DFT (PBEsol) gives NiCr [#51] (remark: without LO-TO splitting) a top zone-centre optical mode of 300 cm^-1.

optB86b-vdW predicts that HfSn$_{2}$Se$_{5}$Te [#8] has a DOS within ~0.2 eV of E$_{F}$ of 0.247 states/eV per atom.

HSE06+D3(BJ) predicts that GaSbOS$_{2}$ [#129] has an atomic volume of 17.6 Å3/atom.

r2SCAN+rVV10 predicts that NiMgS$_{2}$ [#115] has a ΔH$_{f}$ of -0.75 eV atom⁻¹.